compound, space group, system, theory, remark, result
rhombohedral ordered Cd0.4Zn0.6O, No. 160, -, r²SCAN, -, E_form -1.4 eV atom⁻¹
Mg2ZnCd3Se4Te2, P1, -, sX-LDA, -, calculated E_gap 1.7 eV
trigonal TiNi2As2, No. 164, -, r²SCAN, -, ρ0 × λ (∥ c) 9.604 10⁻¹⁶ Ω m²
tetragonal Ca2RhNiGe2, No. 115, -, HSE06, -, lowest zone-centre optic mode frequency (negative when imaginary) 108.4 1/cm
tetragonal CuAgHgSnSe4, No. 82, -, LDA, -, compression modulus 63 GPa
trigonal SiGeS2Se2, No. 164, -, r2SCAN+rVV10, -, C33 31.79 GPa; C44 8.51 GPa; isotropic Poisson ratio (VRH) 0.264
tetragonal MgHgZn2Se4, No. 115, (001) plane strained biaxially by -4.5%, PBEsol, without LO-TO splitting, ω_max(Γ) 340 1/cm
triclinic Y3CuO6, No. 2, -, MACE-MPA-0 (machine-learned potential), -, E_form -2.9 eV atom⁻¹